Computed values

| Formula | Case | Theory | Remark | Result |
|---|---|---|---|---|
| Q³ α-cristobalite SiO2(101) surface (4.9 SiOH nm⁻²) | band of the bend of OH bonded to Si (mixed with the Si-O stretch of OH bonded to Si; motion of the slab's own bonds; 2 modes per cell) at the reacting site before the step Ru(chd)(CO)3 → Ru(chd)(CO)2* + CO (chd = 1,3-cyclohexadiene), 1.6 nm² cell | GGA-PBEsol | not checked against measurements | infrared intensity per cell for polarization perpendicular to the surface 25 km/mol |
| bare Ru(0001) surface | band of the antisymmetric Ti-Cl stretch of Cl bonded to Ru and Ti (one mode per cell) at the reacting site after the step TiCl4 → TiCl3* + Cl*, 1.0 nm² cell | GGA-PBEsol | not checked against measurements; the product may have lower forms | infrared intensity per cell for polarization perpendicular to the surface 0.1 km/mol |
| hydroxylated m-HfO2(-111) with 2.3 terminal and 2.3 bridging OH groups per nm² | band of the O-H stretch of hydrogen-bonded OH bonded to two Hf (one mode per cell) at the reacting site after the step O-H* + RuCp2 → O-Ru(C5H5)* + CpH, 1.3 nm² cell | GGA-PBEsol | not checked against measurements; the product may have lower forms; rough, from few k-points | integrated IR absorption intensity per cell, summed over both in-plane polarisations 2300 km/mol |
| a-InGaZnO4 (6.9 OH/nm²) | band of the bend of OH bonded to Ga (one mode per cell) at the reacting site after the step O-SiH2(NEt2)* + H2O → O-SiH2(OH)* + HNEt2 (earlier: SiH2(NEt2)2 binds at O-H and loses NEt2 as HNEt2), 1.2 nm² cell | GGA-PBEsol | not checked against measurements; one small patch, and a learned potential made the glass; the product may have lower forms | infrared intensity per cell for polarization perpendicular to the surface 11 km/mol |